{"formula": "tetragonal HfTiPd2Cu2In2", "sg": "P-4m2", "case": "(100) surface plane, outermost layer HfPdCuIn, subsurface TiPdCuIn", "xc": "r2SCAN", "WF [eV]": 4.27}
{"formula": "tetragonal Ba3LaB24", "sg": "P4/mmm", "case": "(001) surface plane, outermost layer B, subsurface 4 B, B and La", "xc": "r2SCAN", "WF [eV]": 3.22}